Computed values

Formula, System, Theory, Remark, Areal density of O(film)–Ti(electrode) contacts [per nm²], min. contact length (film O to electrode Ti) [angstrom], Average O(film)–Ti(electrode) contact distance [angstrom], Areal density of Zr(film)–Ti(electrode) contacts [per nm²], min. contact length (film Zr to electrode Ti) [angstrom], Average Zr(film)–Ti(electrode) contact distance [angstrom]
"MFM capacitor at V = 0 (film: Pca21 ZrO2 (001), both electrodes: TiN (111) with Ti termination)", "8 cation planes thick, rock-salt TiN strained to fit the film, abrupt single-domain model, polarization counted from cubic fluorite, with 1/2 H added for each outermost cation at its top interface, polarized toward the top interface, at the interface that the polarization points away from", r2SCAN+rVV10, not checked against measurements, 22.5, 2.08, 2.15, 26.3, 2.93, 3.46